Simulation summary

| Formula | Space group | System | experiment | Method | Result |
|---|---|---|---|---|---|
| monoclinic C1 Mn1 O3 | P2/c, No. 13 | moments aligned in the same direction | C1 Mn1 O3 (calcite, R-3c): ordered moment 5 μB (for Mn) | DFT (LDA) | maximum local spin moment 4.099 Bohr magnetons |
| La4CoAg2 | C2/m | at 6 GPa | - | vdW-DF3-opt2 | average DOS within approximately ±0.2 eV of the Fermi level 0.900 states/eV per atom |
| CaCuO2 | Cmmm | - | CaCuO2 (P4/mmm): band gap 1.5 eV | TM | calculated VBM–CBM gap 0.0 eV |
| monoclinic Mo1 Se1 Te1 | Pm, No. 6 | -1.5% equibiaxial strain in (001) | - | optB88-vdW | average DOS within approximately ±0.4 eV of the Fermi level 0.312 states/eV per atom |